Computed values

We ran r2SCAN+U on the (100) surface of Ti15PtO32 (space group I-4m2) (on: cation) and found that its adsorption energy of H2O on a metal or metalloid ion is -1.26 eV, its adsorption energy of NH3 on a metal or metalloid ion is -2.13 eV and its adsorption energy of H2O on a metal or metalloid ion less that of NH3 is 0.87 eV.

We ran r2SCAN+rVV10 on Zr2N2Po (space group P-3m1) and found that its shear modulus is 68 GPa and its Young's modulus is 174 GPa.